When Zn<sub>6</sub>Cd<sub>4</sub>SeS<sub>3</sub>Te<sub>6</sub> in Cm is calculated with PBEsol, the enthalpy of mixing ΔH<sub>mix</sub> from the R3m end members Cd<sub>2</sub>Zn<sub>3</sub>S<sub>2</sub>Te<sub>3</sub> and Cd<sub>2</sub>Zn<sub>3</sub>Se<sub>2</sub>Te<sub>3</sub> is -5.117 meV atom⁻¹.